When LaRuGe (lanthanum ruthenium germanide) (P4/nmm) is calculated with HSE06 hybrid DFT, the density of states within about 0.2 eV of the Fermi energy is 0.684 states/eV per atom.
We ran r2SCAN meta-GGA on LaNiGa3 (I4mm) and found that its density of states within about 0.2 eV of the Fermi energy is 0.464 states/eV per atom.
When ScPdNiGa (F-43m) is calculated with DFT (PBEsol), the density of states within about 0.2 eV of the Fermi energy is 0.546 states/eV per atom, the average vF is 5.397 10⁵ m/s, the polycrystalline shear modulus in the Voigt-Reuss-Hill approximation is 37.70 GPa, the Young's modulus (Voigt–Reuss–Hill average) is 104.2 GPa, the elastic stiffness constant C11 is 173.3 GPa and the elastic stiffness constant C12 is 132.9 GPa.
We ran r2SCAN meta-GGA on CoPtTi2Si4 (cobalt platinum titanium silicide) (Pm) (keeping the CoPtNi2Si4 lattice) and found that its density of states within about 0.2 eV of the Fermi energy is 0.550 states/eV per atom.